DFT results

Formula, Symmetry, Case, Theory, Result
trigonal PdAuAg₂, P3̄m1, -, DFT-PBEsol, formation energy 0.32 eV/atom
rhombohedral In₆WO₁₂, R3̄, +1.6% biaxial strain in the (10-10) plane, DFT-PBEsol, electron effective mass 0.23 m_e